First-principles data

SrMgZn2F8 (Cmmm), (0 1 0)-oriented surface, film thickness 10.6 Å by r²SCAN+D3(BJ)+SOC -> surface formation energy 0.6 J m-2
PdCu3 (I4/mmm), (100) surface, 9.2 Å film by BLYP (remark: doubtful: it includes the strain energy of another functional's geometry) -> surface formation energy 1.1 J m-2
Sc2Rh3Ga (P-3m1), (10-10)-oriented surface, film thickness 11.4 Å by PET-OMat-S (machine-learned potential) -> surface formation energy 1.7 J m-2
YbHg3 (P6_3/mmc), (0001)-oriented surface, film thickness 9.9 Å by DFT (r2SCAN) -> surface formation energy 0.6 J m-2